Within HSE06 on r²SCAN geometries, a Ga atom (bonded to 4 O; 2.67 Å from the defect) at an O vacancy holding two H (charge 0; as two H on metals; the missing O was bonded to 2 Ga and 1 Zn; nearest metals Ga at 1.9 Å, Ga at 2.0 Å, Zn at 2.2 Å, Ga at 3.1 Å and Ga at 3.2 Å) in amorphous In-Ga-Zn oxide (In:Ga:Zn = 1:3:2) (remark: such values missed their lab check; a learned potential made the glass) is found to have a quadrupole coupling C_Q of ⁷¹Ga of 18.1 MHz.